| formula | symmetry | case | theory | remark | result |
|---|---|---|---|---|---|
| monoclinic Mg₃Cd₂HgTe₆ | No. 8 | under uniaxial strain of +3% in the [100] direction | r2SCAN meta-GGA | - | mh* (harmonic average over directions) 0.366 m₀; strain-induced change in total energy 3.627 meV/atom; uniaxial stress (+ tensile, − compressive) 1.156 GPa |
| orthorhombic GeAsSe | No. 52 | - | r2SCAN+D3(BJ) | doubtful | mh* (harmonic average over directions) 0.764 m₀ |